First-principles data

With PBEsol on r2SCAN+rVV10 geometries, we obtain for the short-circuited TiN(111)/Pca2_1-Hf0.5Zr0.5O2(001)/TiN(111) heterostructure with each electrode terminated by its Ti plane (8 cation planes thick, ordered alloy, rock-salt TiN strained to fit the film, abrupt single-domain model, polarization counted from cubic fluorite, with Ta in place of the metal of the electrode's first plane at its top interface, polarized toward the top interface) (remark: the same calculation in HSE06 missed its lab check) an electron barrier (interface that the polarization points away from) of 0.78 eV, an electron barrier (interface that the polarization points toward) of 1.11 eV, a hole barrier (interface that the polarization points away from) of 3.27 eV and a hole barrier (interface that the polarization points toward) of 2.94 eV.